A (10-10) slab of Ba1 O3 Sr2 (P-3m1) (12.8 Å film) was studied in HSE06@PBE, where its computed smallest valence-to-conduction band gap at the same k-point equals 2.276 eV.
An O dopant on a N site (next to 4 Nb and 2 Ta) in N3 Nb1 Ta2 (Amm2) (1 in 15) was studied in DFT (PBEsol), where its density of electronic states g(E) within roughly 0.4 eV on either side of the Fermi level equals 0.086 states/eV per atom.
Se4 Ta1 W1 (P-3m1) was studied in r2SCAN+D3(BJ), where its cell parameter a equals 3.376 Å and its cell length c equals 25.96 Å.
A (10-10) slab of ruthenium metal (14.0 Å film) was studied in PW91, where its density of electronic states g(E) within roughly 0.2 eV on either side of the Fermi level equals 1.236 states/eV per atom.
Mg1 O5 Zr2 (Cmcm) was studied in SevenNet-0+D3(BJ) (machine-learned potential) (remark: without LO-TO splitting), where its top zone-centre optical mode equals 690 cm⁻¹.
Within DFT (PBE), a (1 0 0) slab of D0a TaNi3 (4.3 Å film) (remark: doubtful) is found to have a density of electronic states g(E) within roughly 0.2 eV on either side of the Fermi level of 0.756 states/eV per atom.
Within PBE0, bismuth(V) fluoride (I4/m) is found to have a computed electronic band gap of 4.57 eV.
A 2D sheet of S2 Se2 Sn1 Ti1 (P2/m) (1 layer) was studied in DFT-LDA, where its formation energy per atom equals -0.79 eV atom⁻¹.
The (010) surface of orthorhombic ZnSiN2 (Pna21) (6.2 Å film) was studied in DFT-LDA (remark: doubtful: it includes the strain energy of another functional's geometry), where its γ_surf equals 2.54 J/m^2.
A 2D sheet of Bi4 Ge1 S8 Sn1 (C2/m) (1 layer) was studied in rVV10, where its computed electronic band gap equals 0.71 eV.
Within r2SCAN meta-GGA, CrFeB4 (P-6m2) is found to have a density of electronic states g(E) within roughly 0.4 eV on either side of the Fermi level of 0.432 states/eV per atom.
Within PBE+D3(BJ), ordered Hf0.5Zr0.5Se2 (P2_1/m) is found to have a mean atomic volume of 24.2 Å³ per atom.
Hf2 N5 W2 Zr1 (Imm2) was studied in DFT (PBEsol), where its mean atomic volume equals 10.8 Å³ per atom.
Within DFT-LDA, a Cu dopant on a Ni site in CaF2-type nickel disilicide (12.5% Cu) is found to have a density of electronic states g(E) within roughly 0.4 eV on either side of the Fermi level of 0.299 states/eV per atom.
Within DFT (PBE), Cu2 Ga1 O4 Sc1 (P-3m1) is found to have a cell parameter a of 3.134 Å and a cell length c of 11.50 Å.
A (1 0 0) slab of β-gallia (C2/m) (6.0 Å film) was studied in r2SCAN meta-GGA, where its γ_surf equals 0.64 J/m^2.